{"formula": "rhombohedral AsGa₂Al₂N₅", "sg": "R3m, rhombohedral", "case": "keeping the InGa₂Al₂N₅ lattice", "xc": "r²SCAN", "mean nearest-neighbour (NN) spacing [Å]": 1.937, "average As-site bond length (4 nearest neighbors) [Å]": 2.156}
{"formula": "Na2TiTeO6", "sg": "R3", "case": "-1.6% biaxial strain in the (0001) plane", "xc": "HSE", "lattice parameter a [Å]": 5.130, "lattice parameter c [Å]": 15.99, "ρ_calc [g/cm^3]": 4.339, "mean nearest-neighbour (NN) spacing [Å]": 1.978, "shortest Ti–neighbor distance in the first coordination shell [Å]": 1.904, "maximum first-shell Ti–neighbour separation r_max [Å]": 2.010}
{"formula": "ilmenite-type LiNbO3", "sg": "R-3", "case": "+1% biaxial strain in the (0001) plane", "experimental value": "unstrained LiNbO3 (R3c): refractive index = 2.2 (at 1550 nm)", "xc": "HSE06+BSE", "electron–hole binding energy of the lowest direct excitonic state [eV]": 1.010, "first bright exciton energy E_X [eV]": 4.479, "index of refraction at 589 nm (excitons included)": 2.217}
{"formula": "BeHgZnS3", "sg": "Imm2", "case": "-1.5% biaxial strain in the (100) plane", "xc": "ωB97X", "theoretical smallest direct gap [eV]": 7.188}
{"formula": "tetragonal CuAu₂AsTe₄", "sg": "I4̄2m, tetragonal", "xc": "rVV10", "remark": "doubtful: it includes the strain energy of another functional's geometry", "formation energy per atom [eV/atom]": 0.06}
{"formula": "rhombohedral Ga₅PAsSb₃", "sg": "R3m, rhombohedral", "case": "keeping the In₅PAsSb₃ lattice", "xc": "r²SCAN", "mean nearest-neighbour (NN) spacing [Å]": 2.671, "average Ga-site bond length (4 nearest neighbors) [Å]": 2.748}
{"formula": "monoclinic Ga₅N₂PAs₂", "sg": "Cm, monoclinic", "xc": "GGA-PBEsol", "formation energy per atom [eV/atom]": -0.23}
{"formula": "rhombohedral KZn₄P₃ (potassium zinc phosphide)", "sg": "R3̄m, rhombohedral", "xc": "GGA-PBEsol", "theoretical smallest direct gap [eV]": 0.440}